Simulation summary

Task: estimate the transition-state theory on r2SCAN-D4//PBE0-D3(BJ) result for the gas-phase reaction SnCl3(OMe) → SnHCl3 + HCHO (remark: not checked against measurements).
Answer: log10 of the first-order rate coefficient at the high-pressure limit, in s⁻¹, at 200 °C -10.9, log10 of the first-order rate coefficient at the high-pressure limit, in s⁻¹, at 300 °C -6.6 and log10 of the first-order rate coefficient at the high-pressure limit, in s⁻¹, at 400 °C -3.7

Q: What does PBEsol (partly with r2SCAN force constants) + T-matrix and Boltzmann transport give for substitutional Na on the Si site (Na(Si)) in 4H-silicon carbide (#186) (4H phase, k-type Si position, uncharged defect, 3 unpaired e⁻, mean over all directions) (remark: the same calculation in r2SCAN missed its lab check; leaves out scattering by the defect's spin or reorientation; the change in the bonds probably reaches beyond the atoms calculated; from a small supercell, whose images affect the defect strongly)?
A: The lattice contribution to the thermal conductivity at room temperature with 1 × 10¹⁷ defects per cm³ is 423 W/m·K, the 300 K lattice thermal conductivity at a defect density of 1E18 cm-3 is 403 W/m·K, the phonon contribution to the thermal conductivity at room temperature with 1 × 10¹⁹ defects per cm³ is 318 W/m·K and the 300 K lattice thermal conductivity at a defect density of 1E20 cm-3 is 167 W/m·K.

Task: estimate the r2SCAN+rVV10 result for 6-atom iron cluster on the (0001) surface of ruthenium (lowest in energy among the heaped or upright isomers).
Answer: shortest Fe-Fe distance in the cluster 2.34 Å, d_min to surface Ru 2.38 Å, cluster net charge from Bader analysis 1.39 e, total Hirshfeld spin moment of the cluster 19.8 μ_B and adhesion energy of the cluster to the support, without cluster relaxation energy (positive = attractive) 15.43 eV

Task: estimate the a mean-field microkinetic model on r2SCAN+rVV10//rev-vdW-DF2 (worse than guessing on published processes) result for thermal ALD of RuAl on Al-terminated RuAl(100) from Ru(chd)(CO)3, then Al(CH3CH(CH2)CH3)3 (doses: 10 Pa for 2 s then 100 Pa for 10 s, with 5 s purges, chd: 1,3-cyclohexadiene) (remark: this model missed its lab check; growth from the precursor alone may be false; the model has no sink for the precursor's carbon, so any that stays limits growth; no growth of RuAl, with solid C favoured; that may be false, as this functional puts deposition too far uphill; the co-reactant alone keeps depositing its own metal; not yet steady).
Answer: net Al deposition per ALD cycle at 100 °C 0.00 atoms/nm² and net Ru deposition per ALD cycle at 100 °C 0.00 atoms/nm²

Q: What does r2SCAN+rVV10 give for bis(hexafluoroacetylacetonato)copper adsorbed on clean Cu(111) surface (slab cell with a surface area of 1.48 nm²) (remark: a lower, reacted state exists; the adsorbed molecule has a nearly broken bond)?
A: The d_min(Cu_mol–Cu_surf) is 2.39 Å, the shortest O–Cu distance between the molecule and the surface (O in the molecule, Cu in the surface) is 2.12 Å, the maximum Cu-O bond strain in the molecule on adsorption is 26 % and the net charge of the adsorbed molecule by Bader charge analysis is -0.99 e.

Task: estimate the LAK ΔSCF on r2SCAN geometries result for a Zn atom (neighbours O at 1.93, 1.96, 2.16 and 2.30 Å; H at 1.65 Å; nearest metal Zn at 2.95 Å; 1.65 Å from the defect) at an O vacancy holding two H (charge +2; as one H on metal and a hydroxyl; the missing O was bonded to 1 In and 3 Zn; nearest metals Zn at 1.8 Å, In at 2.0 Å, Zn at 2.4 Å, Zn at 2.4 Å and In at 3.6 Å) in In-Ga-Zn oxide (amorphous, 5:1:6 metal atomic ratio) (remark: not checked against measurements; a learned potential made the glass; includes a lasting rearrangement of the glass; without the cell's charged background, about 0.2 eV higher per unit of positive charge).
Answer: Zn 2p core-level shift (CLS) from the mean Zn binding energy in the pristine film 0.10 eV

Task: estimate the PBEsol on r2SCAN+rVV10 geometries result for perovskite KNbO3 ((001) film at +3% biaxial strain, space group Amm2, pseudocubic axes a ≤ b) (remark: this method missed its lab check).
Answer: ε∞,aa 4.74, high-frequency dielectric constant along b 4.74 and optical dielectric constant along the c axis 5.55

Task: estimate the LAK on r2SCAN geometries result for a Ga atom (neighbours O at 1.85, 1.85 and 1.86 Å; nearest metal Zn at 3.06 Å; 1.83 Å from the defect) with the most spin in its sphere at an O vacancy (charge +1; the missing O was bonded to 1 In, 2 Ga and 1 Zn; nearest metals Ga at 1.8 Å, In at 2.4 Å, Ga at 2.4 Å, Zn at 2.4 Å and Ga at 3.5 Å) in In-Ga-Zn oxide (amorphous, 1:2:1 metal atomic ratio) (remark: a learned potential made the glass; this form is never the stable one in HSE06).
Answer: s-orbital spin population in the atom's PAW sphere 0.110 electrons, p-orbital spin population in the atom's PAW sphere 0.108 electrons and on-site d spin population (PAW sphere) 0.004 electrons

Task: estimate the scalar-relativistic CCSD(T) result for the Tc–Sb pair (neutral atoms, isolated) (lowest state identified, spin-unrestricted SCF) (remark: unlike r2SCAN's).
Answer: number of unpaired electrons (nα − nβ) at r = 1.1 Å 0.00, number of unpaired electrons (nα − nβ) at r = 1.2 Å 0.00, number of unpaired electrons (nα − nβ) at r = 2.2 Å 2 and number of unpaired electrons (nα − nβ) at r = 2.4 Å 2

Task: estimate the transition-state theory on ωB97M-V//r2SCAN+rVV10 result for the reaction C5H7O2* + H2 → Hacac + H* at a full inhibitor layer of acetylacetone (enol) (bound by Hacac + OH* → C5H7O2* + H2O; 3.3 per nm²) on amorphous HfO2 with 6.7 OH per nm² (1.19 nm² cell, gas at 10 Pa) (remark: r2SCAN+rVV10 missed its lab check on layers' densities and losses; a lower path may exist; no saddle was found; one patch of a glass that a learned potential made; the loss may only thin the layer).
Answer: log10(net TOF / s⁻¹) at 150 °C, without competing reactions -23.0, log10(net TOF / s⁻¹) at 250 °C, without competing reactions -16.9, log10(net TOF / s⁻¹) at 350 °C, without competing reactions -12.8 and log10(net TOF / s⁻¹) at 450 °C, without competing reactions -9.9

Task: estimate the r2SCAN+rVV10 result for the reaction HfCpCl3 → Hf(C5H5)Cl2* + Cl* (HfCpCl3 = trichloro(cyclopentadienyl)hafnium) on clean Pt(111) surface (slab cell with a surface area of 1.07 nm²) (remark: this method missed its lab check on barriers; its electronic state is in doubt).
Answer: activation barrier relative to the adsorbed state 0.22 eV and transition-state energy relative to the separated reactants -1.78 eV

Task: estimate the ωB97M-V/C-PCM//B3LYP-D4 result for the H₃PO₄-assisted Si-O hydrolysis step in aqueous etching of SiO₂ (modeled by the Si(OSiH₃)₂(OCH₃)-OSiH₃ cluster) (3 additional explicit H₂O, etchant at 1 mol L⁻¹, associative reaction path) (remark: this method missed its lab check).
Answer: Gibbs energy ΔG at 25 °C of the third intermediate (an adduct) referenced to infinitely separated reactants 72.1 kJ mol⁻¹, Gibbs energy of the fourth transition state relative to the separated reactants (Si-O breaks and 3 H transfers, 25 °C) 123.5 kJ/mol and ΔG of the product complex vs. separated reactants (25 °C) 44.3 kJ mol⁻¹